compound	space group	system	theory	remark	result
HfCp2Me2 adsorbed on bare Mo(110)	-	coverage 0.89 per nm², intact	r2SCAN+rVV10	partly dissociated, with a bond stretched by over 18%; at best metastable, as a reacted form is lower in r2SCAN+rVV10	shortest adsorbate–surface Hf–Mo distance 2.76 Å; shortest adsorbate–surface C–Mo distance 2.29 Å; shortest adsorbate–surface H–Mo distance 2.01 Å; largest Hf-C bond length change, adsorbed minus free molecule 1.636 Å; largest change in C-C bond length on adsorption 0.079 Å; largest C-H bond length change, adsorbed minus free molecule 0.074 Å
hcp Ru (11-21)[1-100] symmetrical tilt grain boundary containing Sc	-	areal solute density 1.19 atoms/nm²	DFT (PBEsol)	the same calculation in r2SCAN missed its lab check	segregation energy at the most stable site, relative to the most stable site in bulk Ru (negative = bound) -0.61 eV
Zn on Al's site near the interface of amorphous Al2O3 on amorphous InGaZn4O7	-	5.2 Å into the amorphous Al2O3 from interface 1, at a site bonded to 4 O	HISS	one site in one model; the same calculation in HSE06 missed its lab check	defect effective U parameter centered on charge state 0 -0.45 eV
adsorbed atomic C on Al/Sc-terminated, (111)-oriented Al₃Sc predosed with N to a coverage of 13.8 × 10¹⁴ atoms/cm²	-	slab cell with a surface area of 1.16 nm²	rev-vdW-DF2	this method missed its lab check on clean surfaces; the surface itself rearranges; the layer rearranges into a higher form than its reference, and a lower one may exist; an adsorbed atom has sunk below the surface; an adsorbed state may be short-lived; the layer has a lower arrangement that the search missed; the layer is metastable	energy of formation from CH₄(g) and H₂(g) 2.74 eV; E_ads − E_ads(clean surface), positive if weaker 1.41 eV
complex of added H and an O dangling bond (two Hf nearest neighbors) in the vicinity of the a-HfO₂/single-layer WSe₂ interface	-	depth in a-HfO₂ = 1.4 Å, relative to interface 2	r2SCAN+rVV10	one site in one model; a lower structure may be missing; not checked against measurements	binding energy (positive if bound) relative to a free H atom (Fermi level at the VBM of monolayer WSe2) 3.54 eV; binding energy (positive if bound) relative to a free H atom (Fermi level at mid-gap of monolayer WSe2) 2.83 eV; binding energy (positive if bound) relative to a free H atom (Fermi level at the CBM of monolayer WSe2) 2.13 eV
CH₃NCH₂ adsorbed on the W(110) surface	-	-	r2SCAN+rVV10//rev-vdW-DF2	the same calculation in rev-vdW-DF2 missed its lab check on binding energies	harmonic ΔG_ads at 200 °C, 10 Pa -1.87 eV; harmonic ΔG_ads at 300 °C, 10 Pa -1.59 eV; harmonic ΔG_ads at 400 °C, 10 Pa -1.32 eV
an isolated pair of neutral Rh and Lu atoms	-	lowest electronic state found, relative to the separate atoms	scalar-relativistic r2SCAN	not checked against measurements	energy relative to the separated atoms at R = 0.8 Å 607.5 eV; energy relative to the separated atoms at R = 0.9 Å 353.8 eV; energy relative to the separated atoms at R = 1 Å 208.6 eV; energy relative to the separated atoms at R = 1.1 Å 124.2 eV; energy relative to the separated atoms at R = 1.2 Å 73.80 eV; energy relative to the separated atoms at R = 1.3 Å 42.95 eV
beta-silicon carbide	-	substitutional Zn impurity at the Si site, charge state -2, free-carrier scattering neglected, defect concentration 1 × 10²⁰ cm⁻³, T = 300 K, RTA	HSE06 (partly with r2SCAN force constants) + T-matrix and Boltzmann transport	the same calculation in r2SCAN missed its lab check on dopants that give free carriers; the defect's scattering is probably a little low; may not be converged in the phonon mesh	frequency below which phonons contribute 50% of κL 2.4 THz; cutoff phonon mean free path for 50% accumulation of κ_lat 1800 nm
dissociative ionization of gaseous AlCl₂(NiPr₂) into AlCl(NiPr₂) + Cl⁺ + 2 e⁻ by electron impact	-	-	r2SCAN-D4//ωB97X-D3(BJ)	not checked against measurements	thermochemical threshold at 0 K 18.02 eV
α-cristobalite SiO₂(101) surface with 4.9 single silanol groups per nm²	-	Sb atom (in C6H19N3Sb; bonded to 3 N, and to O of the surface) of reacted Sb(NMe2)3 (turned into C6H19N3Sb (with H from the slab, on O)), adsorbate coverage of 0.61 per nm²	r2SCAN ΔSCF on r2SCAN+rVV10 geometries	not checked against measurements; other products may be lower; less sure, as electrons probably drifted into a level that the hole pulls down	core-level Sb 3d5/2 binding-energy shift (relative to Sb bonded to 3 N in gaseous Sb(NMe2)3) 0.56 eV; final-state (screening) part of the Sb 3d5/2 shift (relative to Sb bonded to 3 N in gaseous Sb(NMe2)3) -0.65 eV
gas-phase reaction ZrCp2Cl2 + HF → ZrCp2FCl + HCl	-	-	PBE0-D3(BJ)	not checked against measurements; the barrier from the reactants' complex may be much higher	one-step activation enthalpy at 298 K relative to the separated reactants 10.7 kJ/mol; entropy of activation at 298 K and 1 bar (elementary step, from separated reactants) -153 J/(mol K)
scandium monogermanide	No. 63	-	r2SCAN + spin-orbit coupling	not checked against measurements	a-axis ρ₀λ figure of merit in the constant-mean-free-path approximation 50.4 ×10⁻¹⁶ Ω m²; ρ₀λ product along b (constant mean free path approximation) 29.5 ×10⁻¹⁶ Ω m²; ρ₀λ product along c (constant mean free path approximation) 7.41 ×10⁻¹⁶ Ω m²; orientation-averaged ρ₀λ figure of merit in the constant-mean-free-path approximation 15.9 ×10⁻¹⁶ Ω m²
the gas-phase dissociative electron attachment e⁻ + ScH(NHMe)2 → ScH(NHMe) + NHMe⁻	-	-	PBE0-D3(BJ)//ωB97X-D3(BJ)	not checked against measurements	thermochemical threshold at 0 K 3.68 eV
the gas-phase ion-pair formation e⁻ + Mo(PF3)4 → Mo(PF3)3⁺ + PF3⁻ + e⁻	-	-	B2GP-PLYP-D3(BJ)//ωB97X-D3(BJ)	not checked against measurements	thermochemical threshold at 0 K 10.32 eV
gaseous BClBr	-	name: bromochloroboron	r2SCAN-D4//ωB97X-D3(BJ)	not checked against measurements	vertical ionization potential 8.71 eV; EA (vertical) 0.52 eV; adiabatic electron affinity Eea 1.25 eV; vertical detachment energy (VDE) of the anion 2.08 eV
gas-phase dissociation InH2(iPr) → InH(iPr) + H	-	-	CCSD(T)//ωB97X-D3(BJ)	not checked against measurements	bond cleavage energy at 0 K 2.97 eV
the gas-phase reaction Ta(NtBu)H3 → Ta(NtBu)H2 + H	-	-	r2SCAN-D4//PBE0-D3(BJ)	not checked against measurements	bond dissociation enthalpy (BDE) at 298 K 327.1 kJ/mol
InGaZnO₄ in a low-density amorphous state at 4.75 g/cm³	-	Ga atom (neighbours O at 1.79, 1.82, 1.83 and 1.96 Å; nearest metal Zn at 3.17 Å; 2.59 Å from the defect) at interstitial H (charge +1; as a hydroxyl; nearest metals Zn at 2.5 Å, In at 2.6 Å, Ga at 2.6 Å, Zn at 2.6 Å and Zn at 2.8 Å)	LAK ΔSCF on r2SCAN geometries	not checked against measurements; a learned potential made the glass; includes a lasting rearrangement of the glass; without the cell's charged background, about 0.2 eV higher per unit of positive charge	Ga 2p BE shift vs. mean Ga BE of the defect-free film -0.09 eV
interstitial oxygen near the interface between amorphous HfO₂ and the underlying amorphous InGaZn₄O₇	-	3.1 Å into the amorphous InGaZn4O7 from interface 1, bonded to 1 Ga + 1 In + 2 Zn at charge 0, bonded to 1 Ga + 1 In + 2 Zn at charge -2	HSE06 hybrid DFT	one site in one model; includes a wider rearrangement of the stack; this method missed its lab check	defect effective U parameter centered on charge state -1 -0.56 eV
gas-phase reaction Al(NiPr2)3 → AlH(NiPr2)2 + iPrN=CMe2	-	-	transition-state theory on ωB97M-V//PBE0-D3(BJ)	not checked against measurements	log10 of the high-pressure-limit unimolecular rate constant k∞ in s⁻¹ at 200 °C -2.9; log10 of the high-pressure-limit unimolecular rate constant k∞ in s⁻¹ at 300 °C -0.2; log10 of the high-pressure-limit unimolecular rate constant k∞ in s⁻¹ at 400 °C 1.7
clean (111) surface of copper	-	reaction [C2F3O2]* + HfCp(NMe2)3 → NMe2* + [C2F3O2]Hf(C5H5)(NMe2)2* (HfCp(NMe2)3 = (cyclopentadienyl)tris(dimethylamido)hafnium) at a full inhibitor layer of CF3COOH (bound by CF3COOH → C2O2F3* + ½ H2; 6.1 per nm²), in-plane cell area 1.48 nm²	optB88-vdW//r2SCAN+rVV10	not checked against measurements; a surface atom is drawn up, over an unknown barrier; an unconfirmed saddle; its electronic state is in doubt; the adsorbed precursor is ionized, so this holds only at about one per cell	activation barrier relative to the adsorbed state 1.92 eV
amorphous In-Ga-Zn oxide (In:Ga:Zn = 10:1:1)	-	In atom (bonded to 5 O at 2.05 to 2.20 Å), defect-free, quenched sample 1	r2SCAN meta-GGA	such values missed their lab check, which had only other elements; a learned potential made the glass	nuclear quadrupole interaction constant C_Q(¹¹⁵In) -166 MHz; electric-field-gradient (EFG) asymmetry η 0.74
BN	F-43m	vacancy of B, charge -2, spin 1/2, about C3v symmetry, nucleus: N with 3 B at 1.52 Å, with the most spin	HSE06 hybrid DFT	-	¹⁴N isotropic hyperfine coupling constant 58.4 MHz; nitrogen-14 anisotropic hyperfine parameter (A∥ − a)/2 36.1 MHz; e²Qq/h (¹⁴N) 2.64 MHz; EFG asymmetry (Vxx − Vyy)/Vzz 0.00; local spin population from Voronoi analysis 0.676 electrons; Ns↑ − Ns↓ in the atom's PAW sphere 0.029 electrons
Si-Ge bond breaking by OH⁻(aq) in SiGe modeled as a SiH(GeH₃)(OH)-GeH₃ cluster	-	3 additional explicit water molecules, 1 M etchant, associative mechanism	ωB97M-V/SMD//B3LYP-D4	this method missed its lab check	electronic energy ΔE of the product complex referenced to the free reactants -152.9 kJ/mol